{"formula": "TiCo2Hg", "sg": "Fm-3m, no. 225", "xc": "PBE", "average band velocity magnitude at EF [10⁵ m/s]": 2.747, "isotropic shear modulus μ (Hill approximation) [GPa]": 46.48, "E_Hill [GPa]": 127.8, "C11 [GPa]": 206.6, "C12 [GPa]": 152.3, "C44 [GPa]": 66.60}
{"formula": "AgCuAl2", "sg": "R3m, no. 160", "xc": "PBEsol", "remark": "doubtful", "average band velocity magnitude at EF [10⁵ m/s]": 8.040}